DFT results

pristine RuAl(110), surface Ru atom (bonded to H, 6 Al and 4 Ru, and to 2 C and Pt of the adsorbate; 0.5 Å above the adsorbate-free surface's top heavy atom) beside intact adsorbed Pt(MeCp)Me3, 1.00 nm⁻² coverage
functional: RPBE ΔSCF on r2SCAN+rVV10 geometries
remark: its lab check passed, but had no case like this; partly dissociated, with a bond stretched by over 18%; its calibration, in a metal, may not carry over; at best metastable, as a reacted form is lower
Fermi-referenced Ru 3d5/2 XPS binding energy calibrated to a single measured peak: 279.38 eV

bare Ru(0001), surface Ru atom (bonded to 9 Ru, and to C and Ga of the adsorbate; 0.1 Å above the adsorbate-free surface's top heavy atom; one of 3 alike) beside intact adsorbed GaMe3, coverage 0.99 per nm²
functional: r2SCAN ΔSCF on r2SCAN+rVV10 geometries
remark: its lab check passed, but had no case like this; at best metastable, as a reacted form is lower
Fermi-referenced Ru 3d5/2 XPS binding energy calibrated to a single measured peak: 279.71 eV
Ru 3d5/2 relative binding energy (substrate line set to zero): -0.29 eV
initial-state contribution to the Ru 3d5/2 core-level shift relative to the substrate peak: -0.24 eV
final-state relaxation term in BE(Ru 3d5/2) − BE(substrate Ru 3d5/2): -0.05 eV